[PET-OMat-S (machine-learned potential)] RuCo₂IrSi₈ (R3m, rhombohedral): C44 = 56.61 GPa
[DFT-PBEsol] Co₉Ag₂Cu (Pm, monoclinic), sheared by +4.5% between the [100] and [010] axes: magnetic moment per atom = 1.2 Bohr magnetons per atom